Calculated properties

WC gives RhTiLiGe in F-43m (keeping the LiHfRhGe lattice) a calculated lowest direct bandgap of 1.493 eV.
LDA predicts that AlPt3 in Pm-3m (-1.6% isotropic strain within the (110) plane) has a lowest zone-center optical phonon frequency (negative if imaginary) of 102.0 cm^-1.
HSE03 gives Ag2CaSeTe in P3m1 a calculated lowest direct bandgap of 1.059 eV.
PBEsol predicts that ZnHgMgSe3 in Pmm2 has a transverse wave speed cT in a polycrystalline solid of 1.774 km/s and a Debye temperature from elastic constants of 201.4 K.